Calculated properties

1. ZnPbF6 (R-3), +3% uniaxial strain along [1-100]: r²SCAN lowest zone-centre optic mode frequency (negative when imaginary) 115.7 cm⁻¹
2. AsTe₂ (No. 12), applied [001]–[010] shear of +1.5%: PET-OMat-S (machine-learned potential) lowest zone-centre optic mode frequency (negative when imaginary) -35.82 cm⁻¹
3. hcp elemental silver, ε_biax = +2% in the (112̄0) plane: GFN1-xTB (tight binding) lowest zone-centre optic mode frequency (negative when imaginary) 53.09 cm⁻¹
4. Mn₂Fe₃ (No. 12): MEAM (force field) lowest zone-centre optic mode frequency (negative when imaginary) 112.5 cm⁻¹
5. tantalum diarsenide (No. 181): HSE06 lowest zone-centre optic mode frequency (negative when imaginary) 57.61 cm⁻¹
6. IST (No. 71): PBEsol lowest zone-centre optic mode frequency (negative when imaginary) 42.55 cm⁻¹
7. cubic diamond (carbon), applied [001]–[110] shear of +1.12%: HISS lowest zone-centre optic mode frequency (negative when imaginary) 1417 cm⁻¹
8. STO (No. 11), +1.5% axial strain in the [001] direction: r²SCAN lowest zone-centre optic mode frequency (negative when imaginary) 61.66 cm⁻¹, ⟨ε_∞⟩ 3.338, orientationally averaged refractive index in the long-wavelength limit 1.827; vs lab value: unstrained SrTiO3 (perovskite, Pm-3m): electronic permittivity 5.2; unstrained SrTiO3 (phase not stated): refractive index 2.38 (4.2 to 300 K)
9. PtNi (No. 166), ε_biax = +0.5% in the (112̄0) plane: SevenNet-l3i5 (machine-learned potential) lowest zone-centre optic mode frequency (negative when imaginary) 131.3 cm⁻¹
10. AsPO₂F₆ (No. 2): rVV10 lowest zone-centre optic mode frequency (negative when imaginary) 39.57 cm⁻¹
11. LiBSe2 (I-42d): PBEsol lowest zone-centre optic mode frequency (negative when imaginary) 85.08 cm⁻¹, ⟨ε_∞⟩ 6.404, orientationally averaged refractive index in the long-wavelength limit 2.530, birefringence Δn (n_e − n_o) 0.008
12. VTaNbIr (F-43m), on the lattice of TiTaNbIr: PBEsol lowest zone-centre optic mode frequency (negative when imaginary) 140.0 cm⁻¹